{"compound": "bare C54-TiSi2(001)", "system": "C atom (in C6H18N3Ti; bonded to 3 H and N; 5.1 Å above the adsorbate-free surface's top heavy atom; one of 5 alike) of reacted TiCp(NMe2)3 (split into C6H18N3Ti (on Si and Ti) and C5H5 (on Ti)), coverage 0.64 per nm²", "method": "RPBE ΔSCF on r²SCAN+rVV10 geometries", "remark": "not checked against measurements; the thin slab distorts; the surface is metastable, as it has a lower form; other products may be lower; the hole is probably overscreened in this small cell; a charge-transfer final state, so the main line may lie higher", "core-level C 1s binding-energy shift (relative to C bonded to 3 H and N in gaseous TiCp(NMe2)3, after adding the adsorbate-free surface's work function) [eV]": -0.98}
{"compound": "Ta2N", "space_group": "P-31m", "system": "Sb at the N position, most stable of the symmetry-inequivalent sites", "method": "r²SCAN", "remark": "not checked against measurements", "defect formation energy of dissolved Sb, chemical potentials set by bulk Sb and N2 [eV]": 10.06}
{"compound": "uncovered (-111) face of HfO2 in the monoclinic phase", "system": "one impact of a neutral 50 eV Ne atom, θ = 0°, aim point 0.1 Å from the topmost Hf atom, impact parameters 1.69 Å to O at the top and 0.10 Å to Hf at 0.9 Å below the top, T = 0 K, depth positive below the host's topmost atom and negative above", "method": "r²SCAN molecular dynamics", "remark": "the pseudopotentials make the closest collision's repulsion too high; the total energy wasn't well conserved; one trajectory, not a mean", "potential energy change at 491.1 fs [eV]": 5.91}
{"compound": "interstitial O near the Si(111)/SiO2 interface", "system": "on the a-SiO2 side, 6.2 Å from interface 1, bonds to Si: 2 at charge 0, 2 at charge -2", "method": "HISS", "remark": "one site in one model; shallow levels aren't counted; includes a wider rearrangement of the stack; the defect moves or rebonds away from this site; its depth differs with its charge", "energetically favored charge state with EF at the VBM of silicon [e]": 0.00, "stable defect charge at the n-type limit of the Si gap (EF = E_CBM) [e]": -2}
{"compound": "isolated Al2O3(001) slab of 5 cation layers built from the θ phase (C2/m)", "system": "indexed with a = 11.8 Å, b = 2.9 Å, c = 5.6 Å, no adsorbates", "method": "PBEsol on r²SCAN+rVV10 geometries", "remark": "not checked against measurements", "surface energy σ (mean of both faces) [J/m2]": 1.82, "absolute electrostatic potential energy difference between the vacuum regions on either side of the slab [eV]": 1.66}
{"compound": "short-circuited Ru(0001)/Pca2_1-HfO2(111)/Ru(0001) heterostructure", "system": "t = 8 cation layers, hcp Ru strained to film, monodomain, abrupt interfaces, P = 0 for cubic fluorite", "method": "TASK on r²SCAN+rVV10 geometries", "remark": "not checked against measurements", "internal electric field along the film normal (positive along the polarization) [MV/cm]": 1.3}
{"compound": "HfO2 in the polar orthorhombic Pca2₁ phase with La on 12.5% of the cation sublattice, layered by filling adjacent cation planes ⊥ b in turn, and charge-compensating vacancies on 3.12% of O sites", "system": "no applied stress or strain, modeled with a Hf28La4O62 cell", "method": "PBEsol", "remark": "not checked against measurements", "cell length a [angstrom]": 5.265, "unit-cell edge b [angstrom]": 5.105, "cell parameter c [angstrom]": 5.119}
{"compound": "decomposition of surface-bound CH2CCH to surface-bound CHCCH and hydrogen adatom on Rh(100)", "method": "rev-vdW-DF2", "stretched C-H bond length in the TS geometry (bond breaking) [angstrom]": 1.43, "magnitude of the TS imaginary frequency with the slab atoms held fixed [1/cm]": 698, "net charge on the adsorbate at the saddle point (Bader partitioning) [e]": -0.38, "zero-point energy correction to the forward activation energy [eV]": -0.18}
{"compound": "boundary diffusion of Mo in fcc Ir along the Σ11 (113)[1-10] symmetric tilt boundary", "method": "RPBE", "remark": "the same calculation in r2SCAN missed its lab check", "excess energy of Mo on a substitutional site over the most favorable Mo configuration there [eV]": 0.00, "energy of the Mo–vacancy complex on Ir sites above the most stable Mo configuration there [eV]": 1.36}
{"compound": "dissociation of adsorbed HI into adsorbed H and I on Al-terminated Ni2Al3(10-11)", "method": "r²SCAN+rVV10//rev-vdW-DF2", "remark": "the same calculation in rev-vdW-DF2 missed its lab check; the saddle is mainly another motion than the bond's breaking", "activation barrier relative to the adsorbed reactant [eV]": 0.01, "transition-state energy relative to the gas-phase reactant [eV]": -0.39}
{"compound": "vitreous ZrSiO4", "system": "one Ar atom, at one cell's bottleneck, in a ring of 5 Zr, 4 Si and 9 O atoms, centred 1.83 Å from the nearest atom of the undisturbed glass, closest contact Ar to O 2.57 Å, at the transition state", "method": "r²SCAN+rVV10", "remark": "a learned potential made the glass; bonds of the glass change", "rigid-host harmonic ω_max of the guest [1/cm]": 270, "2nd largest harmonic wavenumber of the guest species with the host immobilized [1/cm]": 130}
{"compound": "vacancy-compensated Nd-doped Pca2₁ HfO2, Nd on 6.25% of cation sites and vacancies on 1.56% of O sites", "system": "epitaxially strained to the (111) plane of the polar phase at +2% biaxial strain, in its own lowest-energy orientation, single Hf30Nd2O63 SQS", "method": "HSE06 on r²SCAN+rVV10 geometries", "remark": "not checked against measurements; 4f levels left out", "highest occupied state relative to that of the polar Pca2_1 film (anion alignment) [eV]": 0.00, "conduction band minimum relative to that of the polar Pca21 film (aligned at the anions) [eV]": 0.00}